Calculated properties

DFT-r2SCAN predicts that orthorhombic AuCa2N (Cmcm) has a n(Au 5d) per atom summed over filled states of 9.9, a mean energy of the filled gold 5d states measured from the Fermi level of -4.17 eV, a n(N 2p) per atom summed over filled states of 4.8 and a mean energy of the filled nitrogen 2p states measured from the Fermi level of -1.26 eV. DFT-r2SCAN predicts that monoclinic Sn5Ga2Au4 (C2/m) has a n(Au 5d) per atom summed over filled states of 9.6, a mean energy of the filled gold 5d states measured from the Fermi level of -5.19 eV, a n(Ga 4s) per atom summed over filled states of 1.4, a mean energy of the filled gallium 4s states measured from the Fermi level of -6.10 eV, a n(Ga 4p) per atom summed over filled states of 2.0 and a mean energy of the filled gallium 4p states measured from the Fermi level of -4.18 eV. DFT-r2SCAN predicts that hexagonal AlGaZr (P-6m2) has a n(Al 3p) per atom summed over filled states of 2.2 and a mean energy of the filled aluminum 3p states measured from the Fermi level of -3.78 eV. r²SCAN+rVV10 predicts that monoclinic Lu2PbTe4 (P2/m) has a n(Pb 6s) per atom summed over filled states of 1.9, an occupied Pb 6s band centre relative to the VBM of -7.72 eV, a n(Pb 6p) per atom summed over filled states of 1.7, a n(Lu 5d) per atom summed over filled states of 1.9, a n(Lu 4f) per atom summed over filled states of 14 and an occupied Lu 4f band centre relative to the VBM of -5.09 eV.